DFT results

Crystal; Symmetry; Case; Method; Remark; Result
non-crystalline InGaZnO4 formed by cooling at 3 kelvin per picosecond; -; "O atom (neighbours Zn at 1.97 Å (which has 3 O), In at 2.16 Å (6 O), In at 2.22 Å (6 O), In at 2.34 Å (4 O); 2.93 Å from the defect) at an O vacancy with one H 4.1 Å away (charge 0; as H on metal; the missing O was bonded to 1 In, 1 Ga and 1 Zn; the metals nearest to the vacant site are In at 2.2 Å, Zn at 2.3 Å, In at 2.5 Å, Zn at 2.5 Å and Zn at 3.2 Å)"; r²SCAN; "a learned potential made the glass; the structure isn't a minimum in HSE06; it may ionize in a larger cell; this form is never the stable one in HSE06"; "net s spin on the atom (in its PAW sphere) 0.008 electrons; net p spin on the atom (in its PAW sphere) 0.031 electrons"
Ga-doped antipolar orthorhombic Pbca Hf0.5Zr0.5O2 with 12.5% Ga on the cation sites and 3.12% charge-compensating O vacancies on the O sites; -; clamped to the polar phase's (001) plane at 0% biaxial strain, in its own lowest orientation, one quasi-random Hf14Zr14Ga4O62 cell; LDA; not checked against measurements; energy relative to the polar Pca21 film 16.8 meV per formula unit
bixbyite In2O3; Ia-3; Ge on In's site next to Zn on In's site, charge +1, spin 1/2, on the In site with 6 O at a mean 2.18 Å and the In site with 6 O at a mean 2.19 Å, about C1 symmetry, nucleus: In with 6 O at 2.14 to 2.26 Å, 4.71 Å from the atom with the most spin; PBEsol on HSE06 geometries; a lower, rearranged state exists; "quadrupole coupling eQVzz/h of ¹¹⁵In 96.4 MHz; net spin on the atom (in its Voronoi cell) 0.001 electrons"
reaction of SiF3-PH2 (a cluster model of phosphorus-doped silicon) with water in aqueous solution that cleaves the Si-P bond; -; 3 further explicit waters, in pure water, associative path; LC-ωPBE-D3(BJ)/SMD//B3LYP-D4; this method missed its lab check; Gibbs energy of the product complex relative to the separated reactants (25 °C) -56.7 kJ/mol